DFT results

| compound | case | theory | remark | energy relative to the mean of the two neighbouring charge states (positive if this form is never stable) [eV] |
|---|---|---|---|---|
| low-density a-InGaZnO4 model with ρ = 5.24 g·cm⁻³ | O vacancy holding two H (charge +1; as two H on metals; the missing O was bonded to 2 In and 2 Zn; nearest metals In at 2.0 Å, In at 2.2 Å, Zn at 2.2 Å, Zn at 2.3 Å and Ga at 3.4 Å) | HSE06 | not checked against measurements; a learned potential made the glass | 2.35 |